Computed values

When the gas-phase dissociation BMeCl2 → BMeCl + Cl is calculated with PBE0-D3(BJ)//ωB97X-D3(BJ) (remark: not checked against measurements), the ΔE$_{diss}$(0 K) is 5.14 eV.

We ran DFT (r2SCAN) on an O atom (bonded to 2 In and 2 Zn; 2.48 Å from the defect) at an O vacancy holding one H (charge -1; as H on metal; the missing O was bonded to 2 In, 1 Ga and 1 Zn; nearest metals Ga at 1.9 Å, Zn at 1.9 Å, In at 2.1 Å, In at 2.3 Å and In at 3.7 Å) in amorphous In-Ga-Zn oxide (In:Ga:Zn = 3:1:2) (remark: not checked against measurements; a learned potential made the glass; metals trap two of the electrons, and in HSE06 such forms are almost never as stable as charge +1; without the cell's charged background, about 0.2 eV higher per unit of positive charge; with the core hole its sign may differ) and found that its initial-state O 1s core-level binding energy shift relative to the O average in the defect-free film is -0.16 eV and its defect-induced initial-state shift in the O 1s binding energy of the same atom is -0.04 eV.

When InP:Se (F-43m, N_Se = 3.1×10²⁰ cm⁻³, 1.56% of P sites) (periodic array of neutral dopants, at the undoped r2SCAN+rVV10 lattice, no spin-orbit coupling) is calculated with LAK on r2SCAN geometries (remark: not checked against measurements; the sampled k-points may miss some valleys), the Fermi level position with respect to the conduction band edge (E$_{F}$ − E$_{c}$) is 0.741 eV.

We ran PBE0-D3(BJ) on gaseous HfCl4(NCMe) (NCMe: acetonitrile) and found that its coordination bond length Hf-Cl, central atom to ligand is 2.338 angstrom, its coordination bond length Hf-N, central atom to ligand is 2.360 angstrom, its IAO atomic charge at the Hf center is 1.22 e and its central-atom Hf charge from Bader charge analysis is 2.49 e.

We ran CCSD(T)//ωB97X-D3(BJ) on the gas-phase electron-impact dissociative ionization ZrClBr + e⁻ → Cl⁺ + ZrBr + 2e⁻ (remark: not checked against measurements; a ground state's spin is unsure) and found that its thermodynamic threshold energy at 0 K is 18.34 eV.

We ran transition-state theory on optB88-vdW//r2SCAN+rVV10 on the reaction [C2H3O2]* + Mo(cht)(CO)3 → [C2H3O2]Mo(cht)(CO)2* + CO (Mo(cht)(CO)3 = tricarbonyl(cycloheptatriene)molybdenum) at a full inhibitor layer of acetic acid (bound by AcOH + NH2* → C2H3O2* + NH3; 4.3 per nm²) on non-crystalline Si$_{3}$N$_{4}$ with 4.3 surface NH$_{2}$ and 4.3 surface NH per square nanometer (1.16 nm² cell, gas at 10 Pa) (remark: not checked against measurements; an unconfirmed saddle; its edge-sharing tetrahedra may be unusually reactive; one patch of a glass that a learned potential made; the slab has a lower form; with estimated vibrations) and found that its Arrhenius activation energy of the reaction from the adsorbed state at 250 °C is 1.80 eV, its log10(k/s⁻¹) from the adsorbed state at 250 °C is -4.3, its log10 of the reverse rate constant in s⁻¹ at 250 °C is 8.9 and its log10 γ (γ = reaction probability per collision) at 250 °C is -13.0.

When $\mathrm{Zn_{Zr}}$ in HfZrO$_{4}$ (hafnium zirconate) [P$\bar{1}$] (an ordered alloy) is calculated with hybrid DFT (HSE06) (remark: this charge state isn't settled), the shortest Zn–O bond length, q = -2 is 2.00 angstrom and the Zn dopant offset from the lattice site at q = -2 is 0.13 angstrom.

When the bond scission of adsorbed Ir(CH$_{2}$CHCH$_{2}$)$_{2}$ that gives Ir(CH$_{2}$CHCH$_{2}$)(CH$_{2}$CHCH)* and H* on iridium (211) is calculated with RPBE//rev-vdW-DF2, the activation energy (E$_{a}$) relative to the adsorbed reactant state is 0.47 eV.

When the reaction Ru(tmm)(CO)3 → C7H5O3Ru* + H* (by C-H scission, and then H2O leaves to the gas, taking the surface's OH with it; Ru(tmm)(CO)3 = tricarbonyl(trimethylenemethane)ruthenium) on OH-covered wurtzite CoO(0001) (5.7 bridging OH/nm²) as a model for the native oxide on Co (1.40 nm² cell) is calculated with rev-vdW-DF2//r2SCAN+rVV10 (remark: not checked against measurements; this method nearly closes the oxide's gap), the reaction energy to the adsorbed products relative to the separated reactants (annealed surface) is -0.16 eV, the annealed-surface reaction energy, separated reactants to separated products is 0.94 eV and the energy required to desorb the gaseous product is 1.10 eV.

When a neutral Na atom interacting with a neutral Cd atom in vacuum (lowest electronic state found, relative to the separate atoms) is calculated with scalar-relativistic PBE0 (remark: not checked against measurements), the pair interaction energy at an interatomic distance of 0.2 Å is 9629.7 eV, the pair interaction energy at an interatomic distance of 0.25 Å is 5916.6 eV, the pair interaction energy at an interatomic distance of 0.3 Å is 3888.6 eV, the pair interaction energy at an interatomic distance of 0.35 Å is 2707.3 eV, the pair interaction energy at an interatomic distance of 0.4 Å is 1945.9 eV and the pair interaction energy at an interatomic distance of 0.45 Å is 1408.6 eV.

When Si substituting for Co at the coincidence interface of B20 CoSi(001) with bcc Ta(110) (one antisite atom per 1.15 nm², matched at 6:15 surface cells, rotated by 1°, Ta strained by 2.7% and -3.2%) is calculated with RPBE (remark: not checked against measurements; an idealized interface, with no sites tried inside the Ta; the interface was relaxed in a higher electronic state), the minimum segregation energy over all sites, relative to a substitutional site in bulk CoSi (negative if bound) is -2.21 eV.

We ran harmonic transition-state theory on RPBE//rev-vdW-DF2 on the dissociation of adsorbed CCHCHCHC into adsorbed CCHCHCC and H on Al/Ni-terminated NiAl(110) with 8.5 preadsorbed O atoms per nm² (0.94 nm² cell) (remark: the layer rearranges into a higher form than its reference, and a lower one may exist; the surface itself rearranges) and found that its log10 of the forward rate coefficient in s⁻¹ at 200 °C is -14.6, its log10 of the forward rate coefficient in s⁻¹ at 300 °C is -9.7, its log10 of the forward rate coefficient in s⁻¹ at 400 °C is -6.2 and its log10(k$_{rev}$/s⁻¹) at 300 °C, per site at unit coverages is 3.0.

We ran DFT (r2SCAN) on bcc Mo(110) with one adsorbed Al atom per cell (112 Å² surface cell) and found that its average Mo–Al bond length between deposited atoms and the substrate is 2.72 angstrom.

We ran DFT (r2SCAN) on an O atom (neighbours Ga at 1.97 Å (which has 4 O), Zn at 1.98 Å (3 O), Zn at 1.98 Å (4 O), Zn at 2.06 Å (4 O); 2.48 Å from the defect) at an O vacancy (charge +1; the missing O was bonded to 2 In, 1 Ga and 1 Zn; nearest metals In at 1.9 Å, Zn at 2.2 Å, Ga at 2.3 Å, In at 2.8 Å and Zn at 3.7 Å) in amorphous In-Ga-Zn-O (In:Ga:Zn = 2:1:3) (remark: a learned potential made the glass; this form is never the stable one in HSE06) and found that its s-orbital spin population in the atom's PAW sphere is 0.005 electrons and its p-orbital spin population in the atom's PAW sphere is 0.043 electrons.

When an O atom (bonded to 1 In and 2 Ga at 1.89 to 2.25 Å) in amorphous ternary oxide containing indium and gallium in a mole ratio of 1 to 2 (defect-free, quenched sample 2) is calculated with r2SCAN with semicore states (remark: such values missed their lab check; a learned potential made the glass), the ¹⁷O quadrupolar coupling constant C_Q is -3.17 MHz.

When thermal ALD of CoSi2 on Si-terminated CoSi2(111) from Co(Me-amd)2, then Si3H8 (doses: 10 Pa for 2 s then 100 Pa for 10 s, with 5 s purges, Me-amd: N,N'-dimethylacetamidinate) is calculated with a mean-field microkinetic model on rev-vdW-DF2 (worse than guessing on published processes) (remark: this model missed its lab check; growth from the precursor alone may be false; the precursor already loosens a ligand as it lands; the model has no sink for the precursor's carbon, so any that stays limits growth; rests on which adsorbates are assumed to crowd each other; the precursor may go on decomposing, so the real window may end far lower; the film may be impure; a dose's limit may be the assumed depth at some temperatures), the lower limit of the ALD temperature window (scanned from 50 to 400 °C) is 275 °C.

When a near-interface O vacancy with H incorporated in an amorphous Al$_{2}$O$_{3}$/bixbyite In$_{2}$O$_{3}$(001) stack (2.4 Å into the bixbyite In2O3 from interface 1) is calculated with hybrid DFT (HSE06) (remark: one site in one model; the passivant doesn't stay bonded at the defect; its depth differs with its charge; this method missed its lab check), the ε(+3/+1) relative to the valence band maximum of bixbyite In$_{2}$O$_{3}$ is 2.48 eV.

We ran PBEsol on r2SCAN+rVV10 geometries on perovskite-phase SrTiO$_{3}$ with 1 yttrium and 1 niobium co-substituted for titanium in every 4 formula units (lowest arrangement found, stress-free, space group P1, pseudocubic axes a ≤ b ≤ c) (remark: not checked against measurements) and found that its avg. Sr Born effective charge (BEC, aa component) is 2.51 e, its mean Born effective charge Z*$_{bb}$ of Sr is 2.53 e, its ⟨Z*$_{cc}$⟩ of Sr is 2.58 e, its avg. Ti Born effective charge (BEC, aa component) is 5.84 e, its mean Born effective charge Z*$_{bb}$ of Ti is 5.83 e and its ⟨Z*$_{cc}$⟩ of Ti is 5.71 e.

When SiBr$_{2}$Cl$_{2}$* on Si-terminated C54-TiSi$_{2}$(111) is calculated with rev-vdW-DF2, the change in zero-point energy upon adsorption is 0.02 eV, the q$_{Bader}$(ads) is -0.04 e, the adsorption-induced work function shift Δφ for a surface area of 1.36 nm² per adsorbate is -0.05 eV and the ω$_{max}$ of the adsorbate (harmonic) is 578 cm⁻¹.

We ran DFT (PBEsol) on perovskite SrTiO3 with 2 Y for Sr and 1 Sr vacancy in 4 formula units (lowest arrangement found, stress-free, space group Pm, pseudocubic axes a ≤ b ≤ c) (remark: not checked against measurements; omits the quantum motion that keeps real SrTiO3 non-polar; includes local shifts around the defects) and found that its average Ti polar off-centering along a is 0.043 angstrom, its site-averaged Ti polar displacement δ$_{b}$ is 0.146 angstrom and its mean Ti polar displacement ⟨u$_{c}$⟩ is 0.000 angstrom.

We ran HSE06 on r2SCAN+rVV10 geometries on Y-doped rocksalt Zn$_{0.67}$Mg$_{0.33}$O with Y on 8.33% of cation sites and charge-compensating cation vacancies on 4.17% (stress-free, one quasi-random Zn26Mg16Y4O48 cell) (remark: the same calculation in r2SCAN+rVV10 missed its lab check) and found that its energy difference from the wurtzite phase, E − E$_{wurtzite}$ is 43.5 meV per formula unit.

We ran DD-r2SCAN on $\mathrm{V_{Ga}}$-mediated $\mathrm{Y_{Ga}}$ diffusion in GaAs (gallium monoarsenide) (path: the lowest for long-range travel, charge -3) (remark: the same calculation in r2SCAN missed its lab check) and found that its minimum eigenvalue of ΔP$_{ij}$ = P$_{ij}$(saddle) − ⟨P$_{ij}$(ground state)⟩, averaged over orientations, P being the elastic dipole tensor (positive for expansion) is -6.5 eV, its ΔP$_{2}$ (ΔP$_{1}$ ≤ ΔP$_{2}$ ≤ ΔP$_{3}$), principal values of the saddle-point elastic dipole minus the orientation-averaged ground-state dipole, positive = expansive is 3.1 eV and its largest eigenvalue of ΔP$_{ij}$ = P$_{ij}$(saddle) − ⟨P$_{ij}$(ground state)⟩ averaged over orientations (positive for lattice expansion) is 4.9 eV.

When a Ga atom (bonded to 4 O at 1.82 to 1.87 Å) in a-InGaZnO$_{4}$ obtained at a quenching rate of 3 K ps⁻¹ (defect-free, quenched sample 5) is calculated with r2SCAN with semicore states (remark: such values missed their lab check; a learned potential made the glass), the ⁷¹Ga NMR quadrupolar coupling parameter C_Q is -10.4 MHz.

When an isolated pair of neutral Zn and Bi atoms (lowest electronic state found, spin-unrestricted) is calculated with scalar-relativistic r2SCAN, the number of unpaired electrons (n$_{α}$ − n$_{β}$) at r = 0.9 Å is 1, the number of unpaired electrons (n$_{α}$ − n$_{β}$) at r = 1 Å is 1, the number of unpaired electrons (n$_{α}$ − n$_{β}$) at r = 1.1 Å is 1, the number of unpaired electrons (n$_{α}$ − n$_{β}$) at r = 1.2 Å is 1, the number of unpaired electrons (n$_{α}$ − n$_{β}$) at r = 1.3 Å is 1 and the number of unpaired electrons (n$_{α}$ − n$_{β}$) at r = 1.4 Å is 1.

We ran ωB97M-V/SMD//B3LYP-D4 on the aqueous cleavage of the Ge-O bond of Ge(OH)3-OGe(OH)3 (a cluster model of GeO2) by two HF (3 further explicit waters, etchant at 1 mol/L, its parts already together, associative path) (remark: this method missed its lab check) and found that its Gibbs free energy of the reactant complex relative to the separated reactants at 25 °C is 19.5 kJ mol⁻¹, its Gibbs energy change at 25 °C on going from the separated reactants to transition state 1 (Ge-F formation accompanied by 2 H transfers) is 35.3 kJ mol⁻¹, its relative Gibbs energy of intermediate 1 (adduct, 25 °C, separated reactants = 0) is 15.9 kJ mol⁻¹, its ΔG(IM2) relative to isolated reactants (adduct, T = 25 °C) is 15.0 kJ mol⁻¹, its Gibbs free energy of TS3 (Ge-O bond cleavage) relative to the separated reactants at 25 °C is 26.2 kJ mol⁻¹ and its ΔG$_{PC}$ relative to isolated reactants (T = 25 °C) is -2.0 kJ mol⁻¹.

We ran r2SCAN-D4//ωB97X-D3(BJ) on the gas-phase dissociative ionization e⁻ + SiH2(OSiMe3) → SiH2⁺ + OSiMe3 + 2 e⁻ (remark: not checked against measurements) and found that its thermodynamic threshold energy at 0 K is 13.51 eV.

We ran rev-vdW-DF2 on r2SCAN+rVV10 geometries on the reaction Al-O + H2O → Al-OH + H-O of one molecule with one Al-O bond in Zr$_{2}$Al$_{2}$O$_{7}$ in non-crystalline form (mean over 3 typical bonds) (remark: the same calculation in r2SCAN+rVV10 missed its lab check on reaction energies; a learned potential made the glass; the search is unsure in glasses with a metal; many such bonds gave no path; at some sites the attacked bond doesn't fully break) and found that its energy of reaction from the separated gas molecule and glass, negative when energetically favored is 0.87 eV.

We ran r2SCAN-D4/SMD//B3LYP-D4 with no outer waters on the aqueous half-reaction [CrO3Cl]⁻ + 2 H2O + 3 H⁺ + 3 e⁻ ⇌ [CrCl(OH)3(H2O)2]⁻ (remark: the same calculation in ωB97M-V/SMD missed its lab check; the method's mean absolute error on like measurements is 0.26 V) and found that its standard half-cell reduction potential versus SHE is 0.49 V.

We ran DFT (r2SCAN) on a Ga atom (bonded to 4 O; 3.69 Å from the defect) at an O vacancy holding two H (charge 0; as two H on metals; the missing O was bonded to 1 In, 1 Ga and 2 Zn; nearest metals Zn at 2.0 Å, Zn at 2.0 Å, Ga at 2.5 Å, In at 2.8 Å and Zn at 3.1 Å) in amorphous In-Ga-Zn-O (In:Ga:Zn = 2:1:2) (remark: such values missed their lab check; a learned potential made the glass; includes a lasting rearrangement of the glass) and found that its ⁷¹Ga NMR quadrupolar coupling parameter C_Q is -22.0 MHz and its η$_{Q}$ is 0.38.

We ran rev-vdW-DF2 + harmonic transition-state theory on inward diffusion of H at the Si-terminated MnP-type RhSi(011) surface (axes b < a < c, 1.3 H atoms/nm², from its most stable site on the surface to that up to 2.15 Å deep, no tunneling) (remark: not checked against measurements) and found that its base-10 logarithm of the rate constant in s⁻¹ at 200 °C is 1.3, its base-10 logarithm of the rate constant in s⁻¹ at 300 °C is 3.4 and its base-10 logarithm of the rate constant in s⁻¹ at 400 °C is 4.9.

When gaseous Mg(NMe2) (name: (dimethylamido)magnesium) is calculated with ωB97X-D3(BJ), the zero-point energy E$_{ZP}$ is 2.209 eV.

When the aqueous cleavage of the Si-O bond of Si(OH)2-O in the ring Si(OH)2O(SiH2O) (a cluster model of strained SiO2) by water (helped by H3PO4) (3 further explicit waters, etchant at 1 mol/L, associative path) is calculated with ωB97M-V/SMD//B3LYP-D4 (remark: this method missed its lab check), the ΔG‡ component at 25 °C from the electronic energy in vacuum is -103.1 kJ mol⁻¹, the solvation contribution to the Gibbs free energy of activation (implicit solvent, 25 °C) is 64.9 kJ mol⁻¹, the ZPE correction to the activation free energy at 25 °C is 12.8 kJ mol⁻¹, the thermal enthalpy component of the free energy barrier at 25 °C is -3.3 kJ mol⁻¹ and the entropy term (-TΔS) of the free energy barrier at 25 °C is 61.2 kJ mol⁻¹.